Calculated properties

r²SCAN run on Mn9Pd9C2 [P42/m] finished: calculated band gap = 0.00 eV